Simulation summary

compound & symmetry & functional & calculated bandgap energy [eV] & observed \\
\hline
LiCl & P63mc & GW (G0W0@r²SCAN) & 9.38 & LiCl (rock-salt, Fm-3m): band gap 9.5 eV (approximate) \\
BaSi$_7$P$_{10}$ & P1 & DD-RSH-CAM with spin-orbit coupling & 1.33 & - \\
Ba3SnN & P21/c & hybrid DFT (HSE06) & 0.27 & - \\
NaGdPd$_2$F$_8$ & I422 & hybrid DFT (HSE06) & 3.35 & - \\
GeTe2 & P21/c & r²SCAN+rVV10 & 0.15 & GeTe2 (phase not stated): optical gap 0.84 eV (film, annealed at 80 °C, partly crystallised, Tauc plot) \\
CaMgS$_2$ & R$\bar{3}$m & hybrid DFT (HSE06) & 3.80 & - \\
Cd$_2$Sb$_2$AsI & C2/c & hybrid DFT (HSE06) & 1.09 & - \\
Al$_2$CS & I$\bar{4}$2d & hybrid DFT (HSE06) & 2.53 & - \\
LiScSiO$_4$ & Pnma & hybrid DFT (HSE06) & 6.69 & - \\
TlHClF & Ima2 & HSE06+D3 & 3.89 & - \\
ordered CdTe$_{0.8}$S$_{0.2}$ & P3m1 & r²SCAN+rVV10 & 0.74 & - \\
La$_5$AlSi$_2$O$_{13}$ & P2$_1$/m & DFT (r2SCAN) & 4.96 & - \\
RbCu3Se2 & C2 & hybrid DFT (HSE06) & 1.14 & - \\
La$_2$AlTe & Cmcm & DFT (r2SCAN) & 0.00 & - \\
LaZrTa3O11 & C2 & hybrid DFT (HSE06) & 4.96 & - \\
MgNiSi$_2$O$_6$ & C2/c & r²SCAN+U & 4.62 & - \\